1. AgBGeS4 in I-4, tetragonal: HSE06+BSE median energy of the optical transitions 5.816 eV
2. HfZr2S3Se3 in R3, rhombohedral: rev-vdW-DF2 median energy of the optical transitions 2.564 eV
3. NiN4H6O4 in C2/m, monoclinic, at 6 GPa: r2SCAN+rVV10 median energy of the optical transitions 5.689 eV
4. K2NaYCl6 in R-3, rhombohedral, +3% biaxial strain in the (0001) plane: PBEsol median energy of the optical transitions 9.140 eV, energy relative to the unstrained cell 4.404 meV/atom, mean in-plane stress, positive in tension 1.053 GPa
5. LaAlO3 in Pm-3m, on the lattice of LaGaO3: r2SCAN median energy of the optical transitions 8.820 eV
6. InNbO4 in P2/c, +1.5% uniaxial strain along [010]: G0W0+BSE (remark: doubtful: the step to a band edge, which was taken from another method's bands, may not hold here) median energy of the optical transitions 8.174 eV
7. CdGeMg2O4 in Pmm2, on the lattice of CdSnMg2O4: rev-vdW-DF2 median energy of the optical transitions 4.719 eV
8. HgInAsSe in R3m: HLE16 (remark: doubtful: so small a gap may close between the k-points) median energy of the optical transitions 2.842 eV
9. wurtzite GaAs, +5.4% shear strain between [0001] and [1-100]: r2SCAN+D4 median energy of the optical transitions 4.197 eV, energy relative to the unstrained cell 7.787 meV/atom, shear stress 2.072 GPa
10. Hg2BiSbO6 in R-3: r2SCAN median energy of the optical transitions 6.036 eV
11. HfZr3O8 in P422: MS-B86bl median energy of the optical transitions 8.450 eV
12. SnV2O6 in C2/c, monoclinic, on the lattice of SnNb2O6: PBEsol median energy of the optical transitions 3.323 eV